First-principles data

gaseous SbCl5, name: antimony pentachloride
functional: ωB97X-D3(BJ)
shortest Sb-Cl distance (center to ligand): 2.283 Å
longest Sb-Cl distance (center to ligand): 2.326 Å
smallest Cl-Sb-Cl angle: 90 degrees
largest Cl-Sb-Cl angle: 180 degrees

gaseous SbCl2(NMe2)⁻, doublet, anion of: dichloro(dimethylamido)antimony
functional: ωB97X-D3(BJ)
shortest Sb-Cl distance (center to ligand): 2.609 Å
longest Sb-Cl distance (center to ligand): 2.631 Å
Sb-N distance: 2.023 Å
Cl-Sb-Cl angle: 171 degrees
smallest Cl-Sb-N angle: 88 degrees
largest Cl-Sb-N angle: 91 degrees

gaseous SbCl3(PH3)
functional: PBE0-D3(BJ)
shortest Sb-Cl distance (centre to ligand): 2.346 Å
longest Sb-Cl distance (centre to ligand): 2.357 Å
Sb-P distance (centre to ligand): 3.310 Å
intrinsic atomic orbital charge on the central Sb: 1.06 e
Bader charge on the central Sb: 1.60 e

gaseous SbCl2(NH2)
functional: PBE0-D3(BJ)
shortest Sb-Cl distance (centre to ligand): 2.340 Å
longest Sb-Cl distance (centre to ligand): 2.368 Å
Sb-N distance (centre to ligand): 1.997 Å
intrinsic atomic orbital charge on the central Sb: 1.12 e
Bader charge on the central Sb: 1.62 e